Sr2IrPtSn4 (Amm2) was studied in r²SCAN, where its plasma frequency equals 4.17 eV, its rms Fermi velocity equals 6.76 ×10⁵ m/s, its resistivity times mean free path equals 19.9 ×10⁻¹⁶ Ω m², its lowest plasma frequency equals 3.67 eV, its highest plasma frequency equals 4.46 eV and its resistivity times mean free path along best axis equals 17.7 ×10⁻¹⁶ Ω m².
CuSnSbTe3 (P21/m) was studied in r²SCAN+rVV10, where its plasma frequency equals 2.58 eV, its rms Fermi velocity equals 5.41 ×10⁵ m/s, its resistivity times mean free path equals 44.6 ×10⁻¹⁶ Ω m², its lowest plasma frequency equals 0.73 eV, its highest plasma frequency equals 3.16 eV and its resistivity times mean free path along best axis equals 28.5 ×10⁻¹⁶ Ω m².